{"compound": "surface reaction Al(CH3)2Cl* + TiF4* → Al(CH3)2ClF* + TiF3* on the Al-terminated γ-TiAl(110) surface", "method": "harmonic transition-state theory on RPBE//rev-vdW-DF2", "remark": "a much lower path may exist", "log10 of the site-normalized forward rate constant in s⁻¹ at unit coverages, 200 °C": -1.7, "log10 of the site-normalized forward rate constant in s⁻¹ at unit coverages, 300 °C": 1.1, "log10 of the site-normalized forward rate constant in s⁻¹ at unit coverages, 400 °C": 3.1}
{"compound": "amorphous In-Ga-Zn oxide (In:Ga:Zn = 2:2:1)", "system": "O atom (bonded to 2 In, 1 Ga and 1 Zn at 1.86 to 2.32 Å), defect-free, quenched sample 3", "method": "LAK on r²SCAN geometries", "remark": "such values missed their lab check; a learned potential made the glass", "¹⁷O NMR quadrupolar coupling parameter C_Q [MHz]": -1.50}
{"compound": "the aqueous cleavage of the Si-H bond of SiH(GeH3)2-H (a cluster model of SiGe) by HF2⁻", "system": "3 further explicit waters, etchant at 1 mol/L, associative path", "method": "r²SCAN-D4/SMD//B3LYP-D4", "remark": "this method missed its lab check; the change with temperature is unreliable", "log10 of the Eyring rate constant per bond (s⁻¹) at 80 °C and 1 M etchant": 1.2}
{"compound": "hydroxylated monoclinic ZrO2(-111), with 2.3 terminal OH, 2.3 bridging OH and 2.3 H2O per nm²", "system": "reaction O-H* + SiMe3(NMe2) → O-SiMe3* + HNMe2 (first ligand exchange), 1.33 nm² cell", "method": "r²SCAN+rVV10", "change in zero-point energy from the adsorbed initial state to the transition state [eV]": 0.02, "zero-point energy of the transition state relative to that of the isolated reactants [eV]": 0.02, "zero-point energy correction to the adsorption energy before reaction [eV]": 0.00, "ΔZPE (separated reactants → separated products) [eV]": 0.02}